Simulation summary

A (112) slab of LaMg<sub>2</sub>AuGa (space group I4mm, no. 107) (outermost layer Au, subsurface LaMg<sub>2</sub> and, on the other side, outermost layer Ga, subsurface LaMg<sub>2</sub>) was studied in r²SCAN, where its surface energy averaged over both terminations equals 0.94 J/m2 and its isotropic part of the mean tensile surface stress equals 0.2 N/m.

ThRu<sub>2</sub>Ge<sub>2</sub> (space group I4/mmm, no. 139) was studied in r²SCAN, where its D(E<sub>F</sub>) with spin-orbit interaction equals 0.46 per eV per atom.

The (010) surface of Ba4InNbO8 (space group Cmmm) (ending in O over Ba2O, from the bulk band edges) was studied in HSE06, where its CBM depth below vacuum equals -0.06 eV.

The (100) surface of C10H8CdClN3O2 (space group P-1) (ending in half a plane of H over H, from the bulk band edges) was studied in r²SCAN+rVV10, where its CBM depth below vacuum equals 2.52 eV.